Computed values

Formula	Symmetry	Case	Functional	(1/ρ)(dρ/dT) of the phonon-limited resistivity at room temperature in r2SCAN with any SOC correction [% per K]
SrLa2Te3	C2/m, monoclinic	spin-orbit: if heavy	Ziman's formula (on r2SCAN's electron-phonon coupling, with PBEsol's spin-orbit correction)	0.342